Compound	Symmetry	System	Functional	Result
FeHfIr2	P4/mmm, #123	-	GGA-PBEsol	near-Fermi-level density of states (DOS, window half-width ≈ 0.2 eV) 1.008 states/eV per atom; Fermi-surface average of v_F 3.681 10⁵ m/s; spin polarization P close to the Fermi level -40.56 %; Hill shear modulus 121.6 GPa; modulus of elasticity (Hill average) 313.4 GPa; elastic constant C11 349.6 GPa
fcc elemental silver	-	biaxially strained by +0.75% in the (110) plane	r2SCAN+D3(BJ)	near-Fermi-level density of states (DOS, window half-width ≈ 0.2 eV) 0.259 states/eV per atom; Fermi-surface average of v_F 14.68 10⁵ m/s
Cu2GaMn	Fm-3m, #225	initial space group: Fm-3m	r²SCAN	near-Fermi-level density of states (DOS, window half-width ≈ 0.2 eV) 0.301 states/eV per atom; Fermi-surface average of v_F 8.433 10⁵ m/s; spin polarization P close to the Fermi level -10.18 %; highest spin moment of any atom 3.860 Bohr magnetons
AlNiTi6	Pm-3, #200	biaxially strained by -1% in the (001) plane	r2SCAN+rVV10	near-Fermi-level density of states (DOS, window half-width ≈ 0.2 eV) 1.245 states/eV per atom; ΔE vs. the undeformed cell 2.206 meV atom⁻¹; average in-plane stress (tensile positive) -2.288 GPa